Calculated properties

According to SCAN, orthorhombic In3La2YGa3 in No. 38 (remark: doubtful: it includes the strain energy of another functional's geometry) has a mixing energy relative to InYGa and InLaGa in the P-62m structure of 5.379 meV per atom.